Calculated properties

1. amorphous SiO2 with 4.1 OH per nm², band of the Si-O stretch of OH bonded to Hf and Si (one mode per cell) at the reacting site before the step O-H* + O-HfBr3* → (O)2HfBr2* + HBr (earlier: HfBr4 binds at O-H and loses Br as HBr), 1.5 nm² cell: GGA-PBEsol (remark: such values missed their lab check in r2SCAN+rVV10; one small patch, and a learned potential made the glass) harm. freq. 817 cm^-1
2. hydroxylated monoclinic HfO2 (001) facet with 7.6 μ-OH groups per nm², surface Hf atom (bonded to 6 O, and to Cl of the adsorbate; 1.1 Å below the adsorbate-free surface's top heavy atom) beside intact adsorbed BCl3, adsorption density 0.95 nm⁻²: HSE06 ΔSCF on r2SCAN+rVV10 geometries (remark: its lab check passed, but had no case like this; less sure for a transition metal in a compound) Hf 4f7/2 binding energy shift relative to the substrate peak 0.47 eV
3. pristine copper (100) substrate, surface Cu atom (bonded to 8 Cu, and to Sn of the adsorbate; level with the adsorbate-free surface's top heavy atom; one of 2 alike) beside reacted Sn(NMe2)4 (split into C6H18N3Sn (on Cu) and C2H6N (on Cu)), adsorption density 0.99 nm⁻²: PBEsol ΔSCF on r2SCAN+rVV10 geometries (remark: its lab check passed, but had no case like this; other products may be lower) Cu 2p3/2 binding energy (referenced to the Fermi level, calibrated to one measured line) 932.76 eV, Cu 2p3/2 binding energy shift relative to the substrate peak -0.05 eV
4. monoclinic zirconia, Ir substituting for Zr (Ir_{Zr}), charge 0, spin 1/2, about C1 symmetry, nucleus: O with 1 Ir at 2.12 Å and 3 Zr at 2.18 to 2.41 Å, 2.12 Å from the atom with the most spin: DD-PBE0 on HSE06 geometries ¹⁷O isotropic hyperfine coupling constant -4.13 MHz, uniaxial hyperfine constant b of the oxygen-17 nucleus (A∥ = a + 2b) -4.21 MHz, ¹⁷O quadrupole coupling constant -4.25 MHz, atomic spin population (Voronoi partitioning) 0.022 electrons
5. zinc-blende GeSi (F-43m, No. 216), Mn substituting for Si (Mn_{Si}), an ordered alloy, charge 0, spin 3/2, about C3v symmetry, nucleus: Mn with 4 Ge at 2.45 to 2.51 Å, part of the defect and with the most spin: DD-PBE0 on HSE06 geometries (remark: may be spin-contaminated; sensitive to the k-mesh) atomic spin population (Voronoi partitioning) 3.971 electrons
6. hydrated OH⁻ cleaving the Ge-Ge bond of Ge(OGeH3)2(GeH3)-GeH3, a cluster model of Ge under its native oxide, with 3 extra explicit water molecules and 1 M etchant, via an associative route: LC-ωPBE-D3(BJ)/SMD//B3LYP-D4 (remark: this method missed its lab check; ωB97M-V's barriers for Ge and SiGe are far above those from measured etch rates) Δ‡G at 25 °C (greatest increase from the reactants or any preceding local minimum) 81.9 kJ mol⁻¹, log10 of the Eyring rate constant per bond (s⁻¹) at 25 °C and 1 M etchant -1.6
7. cubic yttrium oxide (Ia-3, No. 206), Ni substituting for Y (Ni_{Y}), Y site, CN = 6 (O), d_avg = 2.28 Å, M = 1 μB (q = -2), 0 μB (q = -3), metastable at q = -2: DD-r2SCAN (remark: it has rearranged away from the named sites; a lower electronic state was found; the host also self-traps holes; such values missed their lab check) vertical emission energy for radiative capture of a hole by the defect in charge state -3 5.08 eV
8. 4H-SiC (P63mc), Sc on Si's site next to interstitial O, 4H polytype, charge 0, spin 1/2, on the quasi-cubic site of Si, about Cs symmetry, nucleus: Sc with 1 O at 2.03 Å and 5 C at 2.08 to 2.77 Å, part of the defect, 2.42 Å from the atom with the most spin: HSE (remark: transition-metal guests' couplings missed their lab check) isotropic ⁴⁵Sc hyperfine coupling constant A_iso -24.0 MHz, (A∥ − a_iso)/2 for the ⁴⁵Sc nucleus 5.49 MHz
9. a-GaZnO (Ga:Zn = 1:1), Ga atom (bonded to 4 O; 3.36 Å from the defect) at an O vacancy holding two H (charge +2; as one H on metal and a hydroxyl; the missing O was bonded to 2 Ga and 1 Zn; nearest metals Ga at 1.5 Å, Zn at 2.4 Å, Ga at 2.5 Å, Zn at 3.1 Å and Zn at 3.3 Å): LAK on r2SCAN geometries (remark: such values missed their lab check; a learned potential made the glass) quadrupole interaction constant C_Q of the ⁷¹Ga nucleus 15.3 MHz
10. hydroxylated α-Al2O3(0001) (15.3 bridging OH nm⁻²), reaction O-H* + SiF4 → O-SiF3* + HF (first ligand exchange), A_cell = 1.37 nm²: r2SCAN+rVV10 (remark: not checked against measurements) E(separated products) − E(separated reactants) -0.07 eV, reaction energy from separated reactants to separated products at the most favorable site found -0.25 eV, energy of the adsorbed products relative to the separated reactants, prior to desorption -0.85 eV, gaseous product desorption energy 0.77 eV
11. a-InGaZnO (In:Ga:Zn = 3:1:1), Ga atom (bonded to 6 O; 3.08 Å from the defect) at interstitial H (charge -1; as a hydroxyl; nearest metals Ga at 2.5 Å, In at 2.7 Å, Ga at 2.7 Å, In at 2.9 Å and Ga at 3.1 Å): r²SCAN (remark: not checked against measurements; a learned potential made the glass; it may ionize in a larger cell; metals trap two of the electrons, and in HSE06 such forms are almost never as stable as charge +1; includes a lasting rearrangement of the glass; without the cell's charged background, about 0.2 eV higher per unit of positive charge; with the core hole its sign may differ) initial-state contribution to the Ga 1s binding energy shift from the average over Ga atoms in the defect-free film -0.12 eV, initial-state Ga 1s core-level shift (CLS) from the same atom's binding energy in the pristine structure 0.06 eV
12. beta-Ga2O3 (C2/m), Ni on Ga's site, octahedral Ga site, charge +1: r²SCAN minimum principal value of the onsite force-constant tensor Φii of the nickel atom 27.7 eV/Å², intermediate principal value of the onsite force-constant tensor Φii of the nickel atom 32.2 eV/Å², on-site spring constant k_max of nickel in the direction of greatest stiffness 32.4 eV/Å²
13. otherwise H-terminated Si(001)-2×1, band of the antisymmetric Ge-H stretch of GeH3 bonded to Si (mixed with the antisymmetric Ge-H stretch of GeH3 bonded to Ge; 2 modes per cell) at the reacting site after the step Ge2H6(g) → GeH3* + GeH3* (at neighbouring atoms of two dimers in one row (bare Si and bare Ge)), 2.4 nm² per periodic cell: rev-vdW-DF2 (remark: not checked against measurements; the product may have lower forms) per-cell infrared absorption intensity for light polarized normal to the surface 0.3 km/mol
14. clean, distorted cubic TaN(100) surface, C atom (in C12H30N4W; bonded to 3 H and N; one of 4 alike) of reacted W(NtBu)2(NMe2)2 (split into C10H24N3W (on N and Ta) and C2H6N (on Ta)), adsorption density 0.65 nm⁻²: r2SCAN ΔSCF on r2SCAN+rVV10 geometries (remark: its lab check passed, but had no case like this; the thin slab distorts; the surface is metastable, as it has a lower form; the slab is probably too thin, so it may be 0.4 eV off; other products may be lower) C 1s binding energy (referenced to the Fermi level, calibrated to one measured line) 285.90 eV
15. TiO2 in non-crystalline form, one triplet O2 molecule, bottleneck geometry for a single cell: centre to nearest atom of the empty glass 1.75 Å, shortest guest–glass separation O···O 2.00 Å: r2SCAN+rVV10 (remark: not checked against measurements; a learned potential made the glass; bonds of the glass change; the search can miss sites where the gas takes an electron or reacts; what the saddle joins is unconfirmed; the gas is partly an ion, which semilocal DFT favours; some of the gas's spin passes to the glass; a lower path may be missing; the top is approximate, as no saddle converged) permeation energy barrier ΔE_perm (top of the easiest pathway through the glass, with the free gas as zero) 3.48 eV, diffusion energy barrier ΔE_diff (top of the easiest pathway through the glass, with the lowest-energy site as zero) 2.61 eV, ΔE_ZPE for the barrier to permeation 0.06 eV
16. tetragonal germanium dioxide, Au substituting for Ge (Au_{Ge}), μ_tot(q = +1) = 0 μB, μ_tot(q = 0) = 1 μB, q = 0 in a metastable atomic configuration: r²SCAN (remark: such energies were too low in their lab check) vertical optical emission energy, conduction band to defect, charge +1 before capture 0.26 eV, Franck-Condon photoionization energy for electron release from charge 0 2.24 eV, vertical emission energy for radiative capture of a hole by the defect in charge state 0 0.26 eV, vertical excitation energy from the VBM to the defect level, initial charge state +1 2.24 eV
17. gold (111) surface, bare before adsorption, with 10.3 × 10¹⁴ Cl atoms/cm² adsorbed, reaction Cl(g) → Cl(surface), 0.87 nm² slab cell: RPBE//r2SCAN+rVV10 (remark: r2SCAN+rVV10 missed its lab check; a rebuilt layer, which a real surface needn't reach) cumulative average reaction energy up to this coverage, starting from zero -1.70 eV
18. iridium (Fm-3m, No. 225), In randomly substituted for Ir, defect-to-lattice-site ratio 12.0:100: GGA-PBEsol typical In–In nearest-neighbor distance 2.88 Å, typical nearest-neighbor distance from In to Ir 2.73 Å, typical Ir–Ir nearest-neighbor distance 2.66 Å
19. hexagonal La2O3 (P-3m1), Al on La's site next to interstitial H, charge 0, spin 1/2, about C1 symmetry, nucleus: La with 7 O at 2.33 to 2.76 Å, 6.75 Å from the atom with the most spin: PBEsol on HSE06 geometries (remark: this charge is never the stable one; the cell is far too small for this state; the isotropic part lacks core polarization) isotropic hyperfine constant a_iso of ¹³⁹La 22.0 MHz, anisotropic HF constant b of ¹³⁹La (defined by A∥ = a + 2b) -0.36 MHz
20. single Ni adatom at a square-microfacet (A-type) step on the Pt(111) surface: GGA-PBEsol (remark: the same calculation in r2SCAN+rVV10 missed its lab check on metal adatoms) E_ads(step foot) relative to the gas-phase atom (negative = exothermic) -5.257 eV
21. gaseous GaF3(C2H4), name: (ethylene)trifluorogallium: G0W0@ωB97X-D3(BJ)//ωB97X-D3(BJ) (remark: not checked against measurements) BE of occupied level 14 (levels counted from the highest, degeneracies grouped) 35.7 eV
22. a-InGaZnO (In:Ga:Zn = 1:3:2), O atom (bonded to 2 In, 1 Ga and 1 Zn; 3.46 Å from the defect) at an O vacancy holding one H (charge +1; as H on metal; the missing O was bonded to 2 In and 1 Ga; nearest metals In at 1.9 Å, In at 2.1 Å, Ga at 2.8 Å, Zn at 3.3 Å and Ga at 3.4 Å): r²SCAN (remark: such values missed their lab check; a learned potential made the glass) electric quadrupole coupling constant C_Q of the O-17 nucleus -2.81 MHz, electric field gradient asymmetry parameter 0.25
23. β-Si3N4(0001) surface with 6.0 NH2/nm² and 6.0 NH/nm², reaction N-H* + N-Ta(NMe2)4* → (N)2Ta(NMe2)3* + HNMe2 (later ligand exchange; following N-H* + Ta(NMe2)5 → N-Ta(NMe2)4* + HNMe2; the grafted Ta is bonded to one NH of the surface), A_cell = 1.50 nm²: RPBE//r2SCAN+rVV10 (remark: r2SCAN+rVV10 missed its lab check on barriers; may be largely strain) Ea 1.74 eV, ΔE‡_rev (adsorbed products → TS) 1.23 eV
24. zinc-blende ZnSe (F-43m, No. 216), interstitial H (H_{i}), charge +1, atom: Zn with 3 Se at 2.37 Å, 2.1 Å from the defect: PBEsol ΔSCF on r2SCAN geometries (remark: such values missed their lab check, which had only other elements) ΔBE(Zn 2p) vs. defect-free bulk 0.88 eV
25. SiH(GeH3)2-GeH3 + HF2⁻ + NH4⁺ in water, first intermediate of Si-Ge bond cleavage (cluster model of SiGe), 3 further explicit waters, etchant at 1 mol/L, its parts already together, associative path; at this point: adduct: ωB97M-V/SMD//B3LYP-D4 Wiberg bond order between the central Si and the leaving Ge 0.74, IAO charge on the central Si atom 0.48 e, leaving-germanium IAO charge 0.00 e, Wiberg bond order of the new Si–F bond 0.30
26. Ge-Ge bond-breaking attack of OH⁻(aq) on the Ge(GeH3)2F-GeH3 cluster model of germanium, with 3 extra explicit water molecules and 1 M etchant, via an associative route: ωB97M-V/C-PCM//B3LYP-D4 (remark: this method missed its lab check; ωB97M-V's barriers for Ge and SiGe are far above those from measured etch rates) Δ‡G at 25 °C (greatest increase from the reactants or any preceding local minimum) 85.9 kJ mol⁻¹, log10 of the Eyring rate constant per bond (s⁻¹) at 25 °C and 1 M etchant -2.3
27. MgSe2Zn (P-4m2, No. 115), P substituting for Se (P_{Se}), alloy with an ordered atomic arrangement: DD-RSH-CAM (remark: a charge may not be stable; this method missed its lab check) triple donor level (2+/3+) above Ev 0.51 eV, triple donor level (2+/3+) below Ec 3.24 eV, double donor level (+/2+) above Ev 0.57 eV, double donor level (+/2+) below Ec 3.18 eV, donor level (0/+) above Ev 0.80 eV, donor level (0/+) below Ec 2.95 eV
28. MgO2Zn (Pmc21, No. 26), Ag substituting for Mg (Ag_{Mg}), alloy with an ordered atomic arrangement: r2SCAN with HSE06 band edges (remark: a further charge may be stable; this method missed its lab check) highest stable charge q 1 e, minimum stable charge state -1 e
29. monolayer PtSSe on monolayer SnS2, Se-Pt-S from the bottom, in the stacking halfway between AbC AbC and AbC BcA, sites labeled bottom to top, uppercase for anions and lowercase for cations, strained to the same lattice parameter: optB86b-vdW (remark: not checked against measurements) potential step (top vacuum minus bottom vacuum) -711.0 mV
30. the aqueous oxidation of the Si-Si bond of SiH(SiH3)F-SiH3 (a cluster model of silicon) by peracetic acid with HF, 3 further explicit waters, etchant at 1 mol/L, its parts already together, multistep oxidation: ωB97M-V/C-PCM//B3LYP-D4 (remark: this method missed its lab check) complexation free energy at 25 °C (reactant complex minus separated reactants) 29.4 kJ mol⁻¹, Gibbs free energy change for forming the intermediate adduct from the separated reactants at 25 °C 47.5 kJ mol⁻¹, relative free energy ΔG of transition state 2 (3 H transfers accompanying Si–O formation and rupture of Si–Si and O–O) at 25 °C with the separated reactants taken as zero 92.4 kJ mol⁻¹, product-complex free energy at 25 °C, referenced to the free reactants -510.8 kJ mol⁻¹
31. monoclinic P21/c HfO2 co-doped with Sr (6.25%) and Nb (12.5%) on the cation sublattice, unstressed, disorder represented by a single Hf26Nb4Sr2O64 quasirandom cell: r2SCAN+rVV10 (remark: not checked against measurements) BH 174 GPa, G_VRH 96 GPa
32. amorphous In-Ga-Zn oxide (In:Ga:Zn = 1:4:1), H atom (of a hydroxyl; nearest O at 0.988 and 1.81 Å; its O has Ga at 1.91 Å (which has 4 O), Ga at 1.98 Å (4 O)) at interstitial H (charge -1; as a hydroxyl; nearest metals Ga at 2.5 Å, Ga at 2.5 Å, Ga at 2.7 Å, Ga at 2.9 Å and Zn at 2.9 Å): r²SCAN (remark: such values missed their lab check, which had only other elements; a learned potential made the glass; metals trap two of the electrons, and in HSE06 such forms are almost never as stable as charge +1; includes a lasting rearrangement of the glass) ²H quadrupole coupling constant C_Q 0.221 MHz, electric field gradient asymmetry parameter 0.12